Simulation summary

Si, As in an interstitial position, lowest formation energy configuration for each q by DD-r2SCAN -> trace of the relaxation volume tensor for q = -1, EF at the VBM 18.4 Å^3, relaxation volume ΔV_rel of the -1 charge state, Fermi energy at the conduction band edge 21.1 Å^3, change in formation energy per unit tensile biaxial strain in the (001) plane for charge state -1 with the Fermi level at the valence band maximum -144 meV/%, strain derivative of the defect formation energy for uniaxial stress along [110] (tensile strain positive), charge state -1, EF at the VBM, minimum over defect orientations -142 meV/%, max. dE_f/dε over orientations (uniaxial stress ∥ [110], tensile ε > 0, q = -1, EF = E_VBM) 8 meV/%
surface reaction TiNI₂* + H* ⟶ TiNI* + HI* on the N/Ti-terminated TiN(100) slab by rev-vdW-DF2 (remark: this method puts whole depositions too far uphill) -> reaction energy for separately adsorbed reactants and products 2.26 eV
gas-phase dissociative ionization e⁻ + GaMeF → GaF + CH3⁺ + 2 e⁻ by r2SCAN-D4//ωB97X-D3(BJ) (remark: not checked against measurements) -> thermochemical threshold at 0 K 10.90 eV
cubic BAs (F-43m), interstitial Fe, neutral, 2 unpaired electrons by HSE06 (partly with r2SCAN force constants) + T-matrix and Boltzmann transport (remark: the same calculation in r2SCAN missed its lab check; leaves out scattering by the defect's spin or reorientation; from a small supercell, whose images affect the defect strongly) -> critical defect density nc for a 10% loss of lattice thermal conductivity (LTC) at 300 K 3.2e+17 cm⁻³, critical defect density nc for a 50% loss of lattice thermal conductivity (LTC) at 300 K 3.6e+18 cm⁻³
isolated neutral Zr–Bi atom pair, lowest electronic state found, positive when Bi carries the partial positive charge by scalar-relativistic r2SCAN -> electric dipole moment at an internuclear distance of 1.4 Å -1.60 D, electric dipole moment at an internuclear distance of 1.5 Å -1.61 D, electric dipole moment at an internuclear distance of 1.6 Å -1.42 D, electric dipole moment at an internuclear distance of 1.8 Å -2.06 D, electric dipole moment at an internuclear distance of 2 Å -2.88 D, electric dipole moment at an internuclear distance of 2.2 Å -3.86 D
reduced-density amorphous InGaZnO₄ (ρ = 5.53 g cm⁻³), Ga atom (bonded to 4 O at 1.81 to 1.89 Å), quenched, defect-free, sample ID 6 by r2SCAN with semicore states (remark: such values missed their lab check; a learned potential made the glass) -> gallium-71 quadrupolar coupling C_Q 14.6 MHz
O₃ on Ge(100)-(2×1) with each dimer atom capped by a single H, non-dissociative adsorption, θ = 0.78 nm⁻² by RPBE-D3//r2SCAN+rVV10 (remark: not checked against measurements; at best metastable, as a reacted form is lower in r2SCAN+rVV10; a bond of the surface opens) -> adsorption energy (negative if bound) -1.53 eV
surface reaction WOCl_ads → WO_ads + Cl_ads on single-crystal W(110) by r2SCAN+rVV10//rev-vdW-DF2 (remark: the same calculation in rev-vdW-DF2 missed its lab check) -> activation energy from the adsorbed reactant 0.79 eV